Simulation summary

When monoclinic SiBiS (C2/m) is calculated with r2SCAN+rVV10, the energy of formation is -0.27 eV per atom.
When niobium tin carbide MAX phase is calculated with DFT (PBEsol), the energy of formation is -0.54 eV per atom.
When trigonal PtRuF6 (P312) is calculated with DFT (PBEsol), the energy of formation is -1.31 eV per atom.
When tetragonal Ba2Sc2O5 (P4/mmm) is calculated with r2SCAN meta-GGA, the energy of formation is -3.43 eV per atom.